Computed values

## NiPtAuZn (P4/mmm), 2 + 2 superlattice
DFT (PBEsol) results
density of states within about 0.4 eV of the Fermi level: 0.782 states/eV per atom
spin polarisation near the Fermi level: -18.17 %
largest spin moment on one atom: 0.534 μB

## LaFePdSb$_2$ (P4/nmm)
PBEsol+DMFT results
largest lasting moment of a d shell in the paramagnet: 0.793 μB
largest instantaneous moment of a d shell: 1.845 μB
mass enhancement of the quasiparticles: 1.575